Ca3Ga3Sn2VO14 (space group P321)
functional: HSE06 hybrid DFT
remark: doubtful
extinction coefficient at 589 nm: 0.000

Zn8SeTe7 (space group Pmm2)
functional: TPSSh
remark: doubtful
extinction coefficient at 589 nm: 0.058
extinction coefficient at 193 nm: 2.167